When ScCrAs₂ in R3̄m, #166 is calculated with DFT-r2SCAN, the density of states within about 0.2 eV of the Fermi level is 0.117 states/eV per atom, the spin polarisation near the Fermi level is -7.61 % and the largest spin moment on one atom is 3.179 μB. We ran HSEsol on a (110) thin film of TiCo₂Si (≈8 Å thick, Co → Fe substitution at the outermost Co sites) (remark: doubtful) and found that its density of states within about 0.2 eV of the Fermi level is 0.477 states/eV per atom. We ran DFT-r2SCAN on the (110) surface of ZrPtZnIn in F4̄3m, #216 (d_slab = 9.3 Å) (remark: doubtful) and found that its density of states within about 0.2 eV of the Fermi level is 0.270 states/eV per atom. We ran DFT-PBEsol on the (110) surface of YScRuAg in P4mm, #99 (d_slab = 9.3 Å) (remark: doubtful) and found that its density of states within about 0.2 eV of the Fermi level is 0.714 states/eV per atom. We ran DFT-r2SCAN on LaFeSi₂ in Cmcm, #63 and found that its density of states within about 0.2 eV of the Fermi level is 0.503 states/eV per atom. When the (101̄0) surface of D019 TiCo₃ (d_slab = 8.7 Å) is calculated with DFT-r2SCAN (remark: doubtful), the density of states within about 0.2 eV of the Fermi level is 0.950 states/eV per atom, the spin polarisation near the Fermi level is -60.22 % and the largest spin moment on one atom is 1.843 μB. We ran DFT-r2SCAN on a (10-10) film of Mo2GaC (about 8 Å thick, with In for the outermost Ga) and found that its density of states within about 0.2 eV of the Fermi level is 0.696 states/eV per atom. When the (010) surface of Ba3Ag2Sn2 in C2/m (4.9 Å film) is calculated with DFT-PBEsol, the density of states within about 0.2 eV of the Fermi level is 0.923 states/eV per atom. When the (110) surface of TaCo₄Al₅ in P4/mmm, #123 (d_slab = 6.0 Å) is calculated with DFT-HSE06, the density of states within about 0.2 eV of the Fermi level is 0.485 states/eV per atom. We ran DFT-r2SCAN on GeSiC in I-4m2 and found that its density of states within about 0.2 eV of the Fermi level is 0.106 states/eV per atom. When the (110) surface of TiTaIr₂ in P4/mmm, #123 (d_slab = 4.1 Å) is calculated with DFT-r2SCAN, the density of states within about 0.2 eV of the Fermi level is 0.996 states/eV per atom. We ran DFT-HSE06 on TiNi2Al5 in I4/mmm and found that its density of states within about 0.2 eV of the Fermi level is 0.220 states/eV per atom. We ran vdW-DF3-opt1 on AgCu₆ in Immm, #71 and found that its density of states within about 0.2 eV of the Fermi level is 0.278 states/eV per atom. When the (110) surface of ZrNiCuAl in F4̄3m, #216 (d_slab = 8.6 Å) is calculated with DFT-PBEsol, the density of states within about 0.2 eV of the Fermi level is 0.659 states/eV per atom. We ran DFT-PBEsol on a (010) thin film of Pt₅Ni (≈12 Å thick, Pt → Ir substitution at the outermost Pt sites) and found that its density of states within about 0.2 eV of the Fermi level is 1.573 states/eV per atom. We ran BEEF-vdW on the (100) surface of FeCoGa in I4mm, #107 (d_slab = 4.3 Å) and found that its density of states within about 0.2 eV of the Fermi level is 0.901 states/eV per atom, its spin polarisation near the Fermi level is -53.13 % and its largest spin moment on one atom is 2.735 μB.